Computed values

Q: What does r2SCAN give for Cs₅PtAu₃ (P6₃/mmc)?
A: The formation energy per atom is -0.25 eV per atom.

Task: estimate the r2SCAN+rVV10 result for Bi₂CuInO₆ (P2₁/c).
Answer: formation energy per atom -1.26 eV per atom

Q: What does r2SCAN give for HfZr₂C (Cm)?
A: The formation energy per atom is -0.56 eV per atom.

Task: estimate the r2SCAN result for RaRhCuH₆ (P6₃/m).
Answer: formation energy per atom -0.36 eV per atom

Q: What does r2SCAN give for BaSrYNbO₆ (P4₂/n)?
A: The formation energy per atom is -3.38 eV per atom.

Q: What does r2SCAN give for TcSi2 (I4/mmm)?
A: The formation energy per atom is -0.35 eV per atom.

Q: What does r2SCAN+rVV10 give for K₈Ti₉Te₁₈ (Cm)?
A: The formation energy per atom is -1.02 eV per atom.

Task: estimate the r2SCAN result for TaOsC (P3).
Answer: formation energy per atom -0.41 eV per atom

Q: What does r2SCAN give for PaNiAg₄ (Pmmn)?
A: The formation energy per atom is -0.07 eV per atom.

Task: estimate the r2SCAN result for Hf₃Ti₄Fe₁₆Cu (P-43m).
Answer: formation energy per atom -0.17 eV per atom

Q: What does r2SCAN give for CuHfF₂ (I-4)?
A: The formation energy per atom is -2.47 eV per atom.

Q: What does r2SCAN give for Pt₂TcO₆ (P-31m)?
A: The formation energy per atom is -0.90 eV per atom.

Q: What does r2SCAN give for Sr7Ga4TiTa4O24 (P1)?
A: The formation energy per atom is -3.01 eV per atom.

Q: What does r2SCAN give for CoAl₂ (I4/mmm)?
A: The formation energy per atom is -0.26 eV per atom.

Q: What does PBEsol give for Ta₅AuC₄ (P6₃/mmc)?
A: The formation energy per atom is -0.60 eV per atom.

Q: What does r2SCAN+rVV10 give for In₄As₂Se₃ (Cc)?
A: The formation energy per atom is -0.53 eV per atom.